Calculated properties

trigonal BiMgRbCl₆ (space group No. 149), neutral Cl self-interstitial, 27-atom host supercell
functional: DFT (LDA)
net magnetic moment of the simulation cell (spin only): 1 μ_B
maximum atom-resolved spin moment: 0.204 μ_B

skutterudite Pt₄ThGe₁₂
functional: hybrid DFT (HSE06)
average DOS within approximately ±0.4 eV of the Fermi level: 0.384 states/eV per atom

cubic copper(I) tetracyanoborate (space group No. 215), Se incorporated on the Cu sublattice, sublattice concentration 1/4
functional: optB88-vdW
net magnetic moment of the simulation cell (spin only): 1 μ_B
maximum atom-resolved spin moment: 0.463 μ_B

monoclinic VNbC (space group No. 12), neutral C monovacancy (next to 4 Nb and 2 V), 36-atom cell, μ_i = μ_i(pure element)
functional: optPBE-vdW
remark: doubtful: it includes the strain energy of another functional's geometry
formation enthalpy: 2.43 eV

orthorhombic RhCo₇Cr (space group No. 44)
functional: DFT (r2SCAN)
remark: doubtful
computed band-gap energy: 0.00 eV

cubic lutetium dodecaboride (001) (space group No. 225), 11.1 Å thick film
functional: rev-vdW-DF2
average DOS within approximately ±0.2 eV of the Fermi level: 0.174 states/eV per atom

YCuC (space group P42/mmc)
functional: r2SCAN+SOC
volume per atom: 15.8 A^3/atom

monoclinic Mo₂TiHfN₄ (space group No. 12), neutral Hf-on-Ti antisite, 32-atom host supercell
functional: DFT (r2SCAN)
average displacement of first-nearest-neighbor atoms away from the defect site: 0.044 Å
maximum host-atom displacement: 0.053 Å